First-principles data

| Compound | Space group | System | Theory | Remark | Work function [eV] |
|---|---|---|---|---|---|
| tetragonal Pd5Cu2Sb | I4/mmm | (100)-oriented surface, 10.1 Å film | HSE06 | - | 4.59 |
| tetragonal Nb2WSi2 | P4/mbm | (100)-oriented surface, 9.8 Å film | PBEsol | - | 4.44 |
| Hf2TlC MAX phase | - | (10-10)-oriented surface, 5.7 Å film | HSE06 | - | 3.94 |
| IrRhIn2 | Fm-3m | (110) surface, 11.3 Å film | PBEsol | - | 4.82 |
| tetragonal YNbSi | I4/mmm | (100)-oriented surface, 5.9 Å film | vdW-DF2 | - | 3.32 |
| Mg2Sc2Pt3 | R-3m | (10-11) surface, 11.6 Å film | HISS | - | 2.96 |
| orthorhombic Cs2Ni3S4 | Fmmm | (110)-oriented surface, 7.6 Å film | r2SCAN | - | 3.53 |
| orthorhombic Rb2ZnGe | Cmcm | (010)-oriented surface, 7.8 Å film | r2SCAN | - | 1.79 |
| cubic NpSb | Fm-3m | (001)-oriented surface, 18.4 Å film | PBEsol | - | 4.15 |
| La3B2N4 | - | (100) thin film, about 7 Å thick, with Y for the outermost La | r2SCAN | - | 3.17 |
| tetragonal CaRuNiSi2 | I-4m2 | (100)-oriented surface, 7.9 Å film | r2SCAN | - | 4.16 |
| PtNi2 | - | (010) film, about 11 Å thick, with Fe for the outermost Ni | PBEsol | - | 5.21 |
| beta-Nb2C | - | (10-10)-oriented surface, 10.9 Å film | PBEsol | - | 3.66 |
| TiNiGe | - | (110) film, about 8 Å thick (on the ordered crystal's own axes), with Sn for the outermost Ge | PBEsol | - | 4.61 |
| tetragonal Pt5Ag4 | I4/mmm | (110)-oriented surface, 12.0 Å film | SG4 | - | 4.86 |
| Mg3Si2 | - | (100) thin film, about 8 Å thick, with Li for the outermost Mg | TM | - | 3.63 |
| tetragonal ScCo4Sn2Ge4 | I-42m | (001)-oriented surface, 12.4 Å film | r2SCAN | - | 4.94 |
| orthorhombic VRh2Pt | Ama2 | (100)-oriented surface, 8.6 Å film | MS1 | - | 5.23 |
| orthorhombic CaLaNiCu | Amm2 | (110)-oriented surface, 7.1 Å film | HSE06 | - | 2.97 |
| tetragonal RhPdAs | P4/nmm | (100)-oriented surface, 3.9 Å film | PBEsol | doubtful | 4.76 |
| monoclinic SrAu2Sn2 | P21/m | (100)-oriented surface, 9.5 Å film | rev-vdW-DF2 | - | 4.09 |
| tetragonal Hf2Rh2Au | P4/mbm | (100)-oriented surface, 7.4 Å film | PBEsol | - | 3.97 |
| tetragonal Ir8In | I4/mmm | (100)-oriented surface, 8.2 Å film | r2SCAN+SOC | - | 4.88 |
| rhombohedral Ti2Ni3Cu3 | R32 | (10-10)-oriented surface, 5.9 Å film | LDA | - | 4.38 |
| hexagonal La2PdAgGe2 | P-6m2 | (11-20)-oriented surface, 11.0 Å film | WC | - | 3.60 |
| monoclinic ScCr2Te4 | C2/m | (001)-oriented surface, 18.4 Å film | LDA | - | 5.07 |
| tetragonal RuPtNi2 | P4/mmm | (110)-oriented surface, 11.2 Å film | WC | - | 4.94 |
| cubic Rb2MnI6 | Fm-3m | (111)-oriented surface, 19.2 Å film | HSE06 | - | 6.00 |
| tetragonal Fe3Pt2 | I4/mmm | (101)-oriented surface, 7.9 Å film | r2SCAN | - | 4.54 |
| tetragonal Pt2Ni | I4/mmm | (100)-oriented surface, 8.1 Å film | optB86b-vdW | doubtful | 5.34 |
| tetragonal V3Ni2 | I4/mmm | (001)-oriented surface, 9.5 Å film | SCAN+rVV10 | - | 5.20 |
| HfIrCoIn | F-43m | (110) surface, 6.7 Å film | PBEsol | - | 4.46 |